First-principles data

amorphous In-Ga-Zn oxide (In:Ga:Zn = 1:4:1), O atom (bonded to 3 Ga; 3.43 Å from the defect) at an O vacancy (charge +2; the missing O was bonded to 3 Ga; nearest metals Ga at 2.4 Å, Ga at 2.8 Å, Ga at 2.9 Å, Ga at 3.2 Å and Ga at 3.3 Å); HSE06 on r²SCAN geometries (remark: such values missed their lab check; a learned potential made the glass; includes a lasting rearrangement of the glass); ¹⁷O quadrupole coupling constant (C_Q): 5.96 MHz
InGaZnO4 quenched into the amorphous state at 3 K ps⁻¹, O vacancy holding one H (charge 0; as H on metal; the missing O was bonded to 2 In and 1 Ga; nearest metals Ga at 1.7 Å, In at 2.0 Å, In at 2.4 Å, Ga at 3.3 Å and Zn at 3.4 Å); HSE06 on r²SCAN geometries (remark: not checked against measurements; a learned potential made the glass; it may ionize in a larger cell; this form is never the stable one in HSE06); rms width of the whole ESR spectrum from In, Ga and H hyperfine coupling: 101.9 mT; square root of the second central moment of the full EPR spectrum due to In, Ga and H hyperfine interactions without the nucleus contributing most: 57.1 mT; spin participation ratio (as a fraction of a cell of about 170 atoms): 0.039
bare Ta(110), surface Ta atom (bonded to 10 Ta, and to Si and I of the adsorbate; 0.1 Å above the adsorbate-free surface's top heavy atom) beside reacted SiH2I2 (split into SiH (on Ta), H (on Ta) and 2 × I (on Ta)), coverage 0.81 per nm²; RPBE ΔSCF on r²SCAN+rVV10 geometries (remark: its lab check passed, but had no case like this; other products may be lower); BE(Ta 4f7/2) relative to the Fermi edge with single-line experimental calibration: 22.15 eV; Ta 4f7/2 binding energy shift relative to the substrate peak: 0.59 eV
4H-silicon carbide (P63mc), C-site S adjacent to interstitial C, C(h) site, total magnetization 1 μ_B (q = +1) and 0 μ_B (q = 0), metastable structure at q = 0; HISS (remark: such values missed their lab check); reorganization energy in charge state +1, from the optimized geometry of charge state 0: 0.71 eV; Huang–Rhys factor on the q = +1 potential energy surface, starting from the q = 0 structure: 17; effective vibrational quantum ħΩ at charge +1 along the generalized coordinate Q between charge states +1 and 0: 39 meV; reorganization energy in charge state 0, from the optimized geometry of charge state +1: 0.56 eV; Huang–Rhys factor on the q = 0 potential energy surface, starting from the q = +1 structure: 11; effective vibrational quantum ħΩ at charge 0 along the generalized coordinate Q between charge states +1 and 0: 47 meV
one additional O atom incorporated in an amorphous TiB2 matrix, in one cell, at the most stable site, with nearby atoms B 1.47, Ti 1.96, Ti 1.97, Ti 2.04 Å away; r2SCAN meta-GGA (remark: a learned potential made the glass); Bader charge QB of oxygen: -1.49 e; approximate V̄_O per atom: 8.3 Å3; largest displacement magnitude among host atoms (on B): 1.07 angstrom
Pt(CH2CHCH2)(CH2CHCH) dissociation into Pt(CH2CHCH2) and CH2CHCH on the Si-terminated (011) surface of PtSi (lattice axes b < a < c); rev-vdW-DF2 (remark: this method missed its lab check; the barrier may be far too high, as the path may not begin at the reactant's lowest pose); reaction barrier measured from the adsorbed reactant: 0.36 eV
HfBr4 adsorbed on Hf/N-terminated HfN(100); detailed balance with unit sticking on RPBE//rev-vdW-DF2 (remark: the same calculation in rev-vdW-DF2 missed its lab check on binding energies); log10(k_des/s⁻¹) at 200 °C: -8.8; log10(k_des/s⁻¹) at 300 °C: -4.2; log10(k_des/s⁻¹) at 400 °C: -0.9
Ir(CH2CHCH2)(CO)3 adsorbed on Ir(211) precovered with 7.7 NH per nm², 1.82 nm² cell; optB88-vdW//rev-vdW-DF2 (remark: the same calculation in rev-vdW-DF2 missed its lab check on clean surfaces; an adsorbed state may be short-lived; it may split as it lands); adsorption energy ΔE_ads (exothermic negative): -2.97 eV; ΔΔE_ads vs. clean surface (positive = weaker binding): 0.87 eV
amorphous In-Ga oxide (In:Ga = 2:1), O atom (bonded to 2 In and 2 Ga; to 3 In and 2 Ga without the defect; 3.24 Å from the defect) at an O vacancy holding two H (charge 0; as two H on metals; the missing O was bonded to 2 In and 2 Ga; nearest metals Ga at 2.0 Å, Ga at 2.0 Å, In at 2.6 Å, In at 2.6 Å and Ga at 3.5 Å); r2SCAN meta-GGA (remark: such values missed their lab check; a learned potential made the glass; the sign means little, as η is near 1); ¹⁷O quadrupole coupling constant (C_Q): 2.60 MHz; asymmetry ηQ of the quadrupole coupling tensor: 0.90
Si dangling bond with two Si and one O back bonds near the Si(001)/HfSiO4 interface, 0.7 Å into the Si from interface 1, the upper (001) face of Si against HfSiO4, total charge 0, reaction: Si-H → H in one of that atom's back bonds; HSE06 hybrid DFT (remark: one path at one site in one model; this method missed its lab check); energy barrier from the initial state to the transition state: 2.04 eV
hydroxylated monoclinic HfO2(-111), with 2.3 terminal OH, 2.3 bridging OH and 2.3 H2O per nm², recoil ejection of H from the surface, T = 0 K, cell area A = 1.31 nm², outward recoil ⊥ surface, outermost H bound to 1 surface O; r2SCAN meta-GGA (remark: not checked against measurements); single-point removal energy of neutral H with no geometry optimization: 5.09 eV
Ge-Ge bond oxidation of GeH2(OH)-GeH3 (germanium cluster model) by H2O2 with HF in aqueous solution, 3 additional explicit water molecules, 1 M preassociated etchant, stepwise oxidation; ωB97M-V/SMD//B3LYP-D4 (remark: this method missed its lab check; probably too high, as this functional overestimates saddles with a long O-O bond); Gibbs energy of the second transition state relative to the separated reactants (Ge-F forms, Ge-O forms, Ge-Ge breaks, O-O breaks and H transfer, 25 °C): 124.2 kJ/mol
a-In-Ga-O (cation ratio In:Ga = 1:5), Ga atom (bonded to 5 O; 2.52 Å from the defect) at interstitial H (charge +1; as a hydroxyl; nearest metals Ga at 2.3 Å, Ga at 2.5 Å, In at 2.5 Å, Ga at 2.6 Å and Ga at 3.0 Å); r2SCAN meta-GGA (remark: not checked against measurements; a learned potential made the glass; without the cell's charged background, about 0.2 eV higher per unit of positive charge; with the core hole its sign may differ); Ga 1s XPS binding energy shift (initial-state approximation) referenced to the mean of all Ga sites in the defect-free film: -0.01 eV; initial-state gallium 1s core-electron binding energy minus that of the same atom without the defect: 0.05 eV
pristine (0001) face of beta-Si3N4, band of the symmetric N-C stretch of CH3 bonded to N (mixed with the rock of CH3 bonded to N; Si-N stretch of N bonded to two C and Si; one mode per cell) at the reacting site after the step SiMe3(NMe2) → SiMe3* + NMe2*, computational cell 1.5 nm² in area; r²SCAN+rVV10 (remark: such values missed their lab check in r2SCAN+rVV10; the product may have lower forms); harmonic wavenumber: 1020 cm-1; harmonic frequency with H replaced by D: 854 cm-1
A-type lanthana, La-site Ni, spin magnetic moments of 2 and 1 μB in charge states -1 and -2, respectively, metastable in charge state -1; HSE06 hybrid DFT (remark: it has rearranged away from the named sites; such energies were too low in their lab check); vertical emission energy for radiative capture of an electron by the defect in charge state -1: 0.78 eV; vertical photoionisation energy for electron release from charge state -2: 3.14 eV
amorphous Ga-Zn oxide (Ga:Zn = 2:1), O atom (bonded to 2 Ga and 1 Zn; 3.67 Å from the defect) at interstitial H (charge -1; as a hydroxyl; nearest metals Ga at 2.4 Å, Ga at 2.5 Å, Ga at 2.6 Å, Ga at 2.8 Å and Zn at 3.0 Å); r2SCAN meta-GGA (remark: not checked against measurements; a learned potential made the glass; metals trap two of the electrons; includes a lasting rearrangement of the glass; without the cell's charged background, about 0.2 eV higher per unit of positive charge; with the core hole its sign may differ); O 1s XPS binding energy shift (initial-state approximation) referenced to the mean of all O sites in the defect-free film: 0.16 eV; initial-state oxygen 1s core-electron binding energy minus that of the same atom without the defect: -0.05 eV
clean AlN(10-10), reaction GeH4(g) → GeH3* + H* (dissociative adsorption; GeH3 goes to the Al atom and H to the N atom) at two top atoms that face each other across a trough (bare Al and bare N), 1.23 nm² cell; ωB97M-V//r²SCAN+rVV10 (remark: r2SCAN+rVV10 missed its lab check on barriers); transition-state energy relative to the adsorbed state: 0.55 eV; energy of the transition state above the separated reactants: -0.02 eV; reverse barrier height Eb,rev: 1.91 eV
orthorhombic IrSi (iridium monosilicide) (Pnma), MnP prototype, b < a < c setting, pure shear stress on (001) along [010], other strains free to relax; DFT (PBEsol) (remark: the same calculation in r2SCAN missed its lab check); ideal shear strength (ISS) taken as the first peak in true stress: 13.1 GPa
isolated Ta adatom at the A step of stepped Ti(0001) (square microfacet); DFT (PBEsol) (remark: the adatom is metastable, as it's lower once it enters or rearranges the surface); closest Ti contact distance at the base of the step: 2.58 angstrom; absolute Hirshfeld spin moment at the foot of the step: 0.00 μB
cubic ZrN (zirconium nitride) (Fm-3m), interstitial Be atom; r2SCAN meta-GGA (remark: not checked against measurements); solution energy of Be relative to bulk Be: 4.76 eV
MoCl5 adsorbed on the hydroxylated bixbyite In2O3 (111) surface (3.4 bridging OH nm⁻²), molecularly adsorbed at 0.56 per nm²; ωB97M-V//r²SCAN+rVV10 (remark: not checked against measurements; partly dissociated, with a bond stretched by over 18%; at best metastable, as a reacted form is lower in r2SCAN+rVV10; a bond of the surface opens); adsorbate binding energy Eb (more negative = stronger binding): -3.97 eV
amorphous SiO2 with 4.1 OH per nm², reaction O-H* + O-GeCl3* → (O)2GeCl2* + HCl (later ligand exchange; following O-H* + GeCl4 → O-GeCl3* + HCl; the grafted Ge is bonded to one O of the surface), 1.45 nm² cell; ωB97M-V//r²SCAN+rVV10 with a CCSD(T) cluster correction (remark: r2SCAN+rVV10 missed its lab check on barriers; a higher saddle may lie on the way; one patch of a glass that a learned potential made); activation energy: 1.45 eV; reverse activation energy from the adsorbed products: 1.09 eV
amorphous In-Ga-Zn oxide (In:Ga:Zn = 2:1:3), Zn atom (bonded to 4 O; 3.03 Å from the defect) at an O vacancy holding two H (charge 0; as two H on metals; the missing O was bonded to 3 In and 1 Zn; nearest metals In at 2.0 Å, In at 2.1 Å, Zn at 2.5 Å, In at 2.6 Å and Zn at 3.2 Å); HSE06 on r²SCAN geometries (remark: such values missed their lab check; a learned potential made the glass); nuclear quadrupole coupling constant C_Q of ⁶⁷Zn: -25.5 MHz
Al-doped Zn2SnO4 (P4122), 6.25% Al_Zn, 1.5×10²¹ cm⁻³, periodically repeated neutral dopants, site with 6 O neighbors and point symmetry 2, r2SCAN lattice constants of the pristine host, no SOC; LAK on r²SCAN geometries (remark: not checked against measurements); shift of the lowest VBM sublevel (doped − undoped): -0.463 eV; Bloch spectral weight of the lowest level of the split VBM: 12 %; Ev(doped) − Ev(undoped) for the second-lowest sublevel of the split edge: -0.053 eV; spectral weight of the second-lowest VBM-derived level: 45 %; third-lowest valence band edge sublevel shift on doping: 0.036 eV; spectral weight of the third-lowest level of the split top of the valence band: 29 %